First-principles data

1. FeMoPt$_{2}$ in P4/mmm: PBE net moment 0.84 μB per atom
2. FeCoPt in Imm2, (100) surface, 5.3 Å film: PBEsol net moment 1.73 μB per atom
3. MnSe (10$\bar{1}$0) surface in P6$_{3}$/mmc, film 13.1 angstroms in thickness: PBE (remark: not the ground state) net moment 2.08 μB per atom
4. FePd (11$\bar{2}$0) surface in R$\bar{3}$m, film 9.5 angstroms in thickness: PBE net moment 1.64 μB per atom
5. FeMnNi$_{2}$ (100) surface in I$\bar{4}$m2, film 3.5 angstroms in thickness: PBEsol (remark: not the ground state) net moment 2.10 μB per atom
6. VNbO4 in I41md: HSE06 net moment 0.33 μB per atom
7. NiW, (110) film, ~9 Å thick, outermost W replaced by Mn: PBEsol net moment 0.73 μB per atom
8. CoRh, (100) film, ~8 Å thick ({0001} of the parent hexagonal lattice), outermost Co replaced by Al: r2SCAN net moment 0.69 μB per atom
9. hcp Co in P63/mmc: PBE net moment 1.64 μB per atom [lab value: saturation moment per atom 1.7 μB (hcp)]
10. LaMnSi$_{2}$ (001) surface in Cmcm, film 6.0 angstroms in thickness: r2SCAN+rVV10 net moment 0.66 μB per atom
11. WFe2Al in Fm-3m, (110) surface, 6.2 Å film: r2SCAN (remark: not the ground state) net moment 0.61 μB per atom
12. CoCu in C2/m, (100) surface, 16.5 Å film: PBE net moment 0.81 μB per atom
13. CsCl-type CoSi in Pm-3m, (110) surface, 9.7 Å film: vdW-DF net moment 0.18 μB per atom
14. CoFe in Cmme, (010) surface, 6.0 Å film: revPBE net moment 2.26 μB per atom
15. Co$_{2}$FeP$_{2}$W (100) surface in Pmn2$_{1}$, film 5.4 angstroms in thickness: PBE net moment 0.16 μB per atom
16. rutile VO2 in P42/mnm, (001) surface, 5.6 Å film: PBE+U net moment 0.33 μB per atom